Within r2SCAN+rVV10, monoclinic CuTe₂I [P2₁/c, no. 14] is found to have an electron density-of-states effective mass of 1.77 m_e, an electron effective mass in the lightest direction of 0.83 m_e, a maximum directional electron effective mass of 2.08 m_e, an interband spacing to the next-higher band at the electron band edge of 0.12 eV, a m*_DOS,h of 7.92 m_e and a hole effective mass in the lightest direction of 2.32 m_e.

hexagonal silicon arsenide (SiAs) [P6₃/mmc, no. 194] was studied in r2SCAN+rVV10, where its electron density-of-states effective mass equals 1.15 m_e, its electron effective mass in the lightest direction equals 0.311 m_e, its maximum directional electron effective mass equals 0.536 m_e, its interband spacing to the next-higher band at the electron band edge equals 0.59 eV, its m*_DOS,h equals 0.544 m_e and its hole effective mass in the lightest direction equals 0.144 m_e.

RbBiMo2O8 [Pccm] was studied in r²SCAN, where its electron density-of-states effective mass equals 4.30 m_e, its electron effective mass in the lightest direction equals 0.54 m_e, its interband spacing to the next-higher band at the electron band edge equals 0.25 eV, its m*_DOS,h equals 1.98 m_e, its hole effective mass in the lightest direction equals 0.48 m_e and its energy separation to the next band at the valence band maximum equals 0.59 eV.

Within r2SCAN+rVV10, monoclinic Zn₂SeCl₂ [C2, no. 5] is found to have an electron density-of-states effective mass of 0.31 m_e, an electron effective mass in the lightest direction of 0.27 m_e, a maximum directional electron effective mass of 0.47 m_e, an interband spacing to the next-higher band at the electron band edge of 1.11 eV, a m*_DOS,h of 5.81 m_e and a hole effective mass in the lightest direction of 0.58 m_e.

Within r²SCAN, trigonal PbGeTeO₆ [P312, no. 149] is found to have an electron density-of-states effective mass of 0.44 m_e, an electron effective mass in the lightest direction of 0.42 m_e, a maximum directional electron effective mass of 0.54 m_e, an interband spacing to the next-higher band at the electron band edge of 2.89 eV, a m*_DOS,h of 1.15 m_e and a hole effective mass in the lightest direction of 0.45 m_e.

InOI [Cmcm] was studied in r²SCAN, where its electron density-of-states effective mass equals 0.26 m_e, its electron effective mass in the lightest direction equals 0.24 m_e, its maximum directional electron effective mass equals 0.31 m_e, its interband spacing to the next-higher band at the electron band edge equals 2.19 eV, its m*_DOS,h equals 2.54 m_e and its hole effective mass in the lightest direction equals 0.39 m_e.

trigonal Zn₂CaP₂ [P3̄m1, no. 164] was studied in r²SCAN, where its electron density-of-states effective mass equals 1.23 m_e, its electron effective mass in the lightest direction equals 0.25 m_e, its maximum directional electron effective mass equals 1.40 m_e, its interband spacing to the next-higher band at the electron band edge equals 2.13 eV, its m*_DOS,h equals 0.70 m_e and its hole effective mass in the lightest direction equals 0.31 m_e.

Within r²SCAN, orthorhombic chromium selenide bromide (CrSeBr) [Pmmn, no. 59] is found to have an electron density-of-states effective mass of 2.01 m_e, an electron effective mass in the lightest direction of 0.24 m_e, a maximum directional electron effective mass of 12.4 m_e, an interband spacing to the next-higher band at the electron band edge of 0.22 eV, a m*_DOS,h of 0.69 m_e and a hole effective mass in the lightest direction of 0.08 m_e.

Within r2SCAN+rVV10, Cs3Mn2GeCl9 [P-3m1] is found to have an electron density-of-states effective mass of 2.64 m_e, an electron effective mass in the lightest direction of 1.08 m_e, a maximum directional electron effective mass of 1.36 m_e, an interband spacing to the next-higher band at the electron band edge of 0.36 eV, a m*_DOS,h of 1.81 m_e and a hole effective mass in the lightest direction of 0.91 m_e.

Within r2SCAN+rVV10, orthorhombic HfGe₂Te₅ [Cmcm, no. 63] is found to have an electron density-of-states effective mass of 2.04 m_e, an electron effective mass in the lightest direction of 0.44 m_e, a maximum directional electron effective mass of 2.88 m_e, an interband spacing to the next-higher band at the electron band edge of 0.88 eV, a m*_DOS,h of 0.83 m_e and a hole effective mass in the lightest direction of 0.11 m_e.

Within r2SCAN+rVV10, monoclinic RhMgSeCl₃ [P2₁/m, no. 11] is found to have an electron density-of-states effective mass of 4.06 m_e, an electron effective mass in the lightest direction of 0.52 m_e, an interband spacing to the next-higher band at the electron band edge of 0.39 eV, a m*_DOS,h of 3.02 m_e, a hole effective mass in the lightest direction of 1.94 m_e and a hole effective mass in the heaviest direction of 33.5 m_e.

Within r²SCAN, GeBrCl4 [P-3] is found to have an electron density-of-states effective mass of 5.08 m_e, an electron effective mass along the lightest direction (r2SCAN) of 0.25 m_e, an interband spacing to the next-higher band at the electron band edge of 2.18 eV, a m*_DOS,h of 13.88 m_e, a hole effective mass in the lightest direction of 2.21 m_e and an energy separation to the next band at the valence band maximum of 0.02 eV.

K2Pb2O3 [I213] was studied in r²SCAN, where its electron density-of-states effective mass equals 2.08 m_e, its electron effective mass in the lightest direction equals 0.51 m_e, its maximum directional electron effective mass equals 0.51 m_e, its interband spacing to the next-higher band at the electron band edge equals 0.50 eV, its m*_DOS,h equals 0.32 m_e and its hole effective mass in the lightest direction equals 0.34 m_e.

monoclinic ZnMgSi₂O₆ [C2/c, no. 15] was studied in r²SCAN, where its electron density-of-states effective mass equals 0.40 m_e, its electron effective mass in the lightest direction equals 0.40 m_e, its maximum directional electron effective mass equals 0.42 m_e, its interband spacing to the next-higher band at the electron band edge equals 3.43 eV, its m*_DOS,h equals 5.09 m_e and its hole effective mass in the lightest direction equals 1.60 m_e.

trigonal GeTe₃I₂ [P3̄m1, no. 164] was studied in r²SCAN, where its electron density-of-states effective mass equals 0.32 m_e, its electron effective mass in the lightest direction equals 0.17 m_e, its maximum directional electron effective mass equals 1.14 m_e, its interband spacing to the next-higher band at the electron band edge equals 0.35 eV, its m*_DOS,h equals 4.03 m_e and its hole effective mass in the lightest direction equals 0.57 m_e.

tetragonal NiCs₂O₂ [I4/mmm, no. 139] was studied in r2SCAN+rVV10, where its electron density-of-states effective mass equals 18.86 m_e, its electron effective mass in the lightest direction equals 31.79 m_e, its interband spacing to the next-higher band at the electron band edge equals 0.07 eV, its m*_DOS,h equals 9.22 m_e, its hole effective mass in the lightest direction equals 4.44 m_e and its energy separation to the next band at the valence band maximum equals 0.08 eV.